compound; space group; system; functional; calculated bandgap energy [eV]
AuBi2Cs3K2; C2/m; -; PBEsol0; 1.5
D022 MoNi3; -; (100) surface plane, 3.5 Å film; HSE06; 0.0
LaAgAsF; -; (100) film, about 8 Å thick (on the ordered crystal's own axes); HSE06; 0.3
Sc2Se; -; (100) film, about 7 Å thick, with In for the outermost Sc; PBEsol; 0.0
Ag2Zn8Ga; C2/m; (100) surface, 6.7 Å film; HSE12; 0.0
O8P2W; P-3m1; -; HSEsol; 3.1
Cu2Ni5Ti; I4/mmm; (100) surface plane, 7.2 Å film; r2SCAN; 0.0
Fe3Ni8; C2/m; -; HSE12s; 0.0